Calculated properties

W/N co-substituted rutile TiO$_{2}$ (1 Ti-site W and 2 O-site N per 16 f.u.) (lowest arrangement found, stress-free, space group Fmm2) was studied in r2SCAN+rVV10 (remark: not checked against measurements), where its effective coordination number (ECN) of tungsten equals 5, its maximum W displacement from the ideal position equals 0.21 Å, its maximum O displacement from the ideal position equals 0.03 Å and its maximum N displacement from the ideal position equals 0.03 Å.